RPBE gives a Ge dangling bond (backed by two Si and one Ge) near the interface of SiO2 on relaxed Si0.75Ge0.25(001) (1.4 Å into the Si0.75Ge0.25 from interface 1, total charge 0, reaction: Ge• + H2 → Ge-H + H) (remark: one path at one site in one model; the released atom ends up bonded, not free; the same calculation in HSE06 missed its lab check) an energy of the transition state relative to the final state of 0.94 eV.
r2SCAN + SOC + Boltzmann transport with a constant mean free path gives orthorhombic LaTe₂ in Pma2 (r²SCAN meta-GGA geometry, axes labelled c, a, b from longest to shortest) (remark: the same calculation in r2SCAN missed its lab check; without dispersion, so weakly bound layers or chains may lie too far apart; its Fermi surface is small, so slight doping could change this greatly; so anisotropic that a polycrystal's value can lie far from the mean) a 1/(e·abs(mean R_H)) at 295 K of 0.0200 ×10²² cm⁻³ and a Hall mobility at 295 K normalized to a 1 nm mean free path of 7.23 cm²/Vs.
RPBE predicts that the point defect Mo_Si in cubic CoSi in P2₁3 (remark: not checked against measurements) has a relative formation energy of Mo (most stable site = 0) under extreme Co-rich conditions, at which a native defect forms at no energy cost of 0.00 eV, a relative formation energy of Mo (most stable site = 0) under extreme Si-rich conditions, at which a native defect forms at no energy cost of 2.01 eV and a ΔE_f relative to the most stable Mo site (midpoint chemical potentials) of 0.29 eV.
r2SCAN+rVV10 gives vacancy-compensated Fe-doped Pca2₁ Hf₀.₅Zr₀.₅O₂, Fe on 18.8% of cation sites and vacancies on 4.69% of O sites (mechanically free, single SQS configuration Hf₁₃Zr₁₃Fe₆O₆₁, uniform polarization flip, spacer layers turn polar and polar layers turn into spacers) (remark: includes an atom's hop to another site; an electronic state is unsure) a volume per cation site at the transition state of 33.24 Å³ and a computed band gap (at the transition state) of 1.41 eV.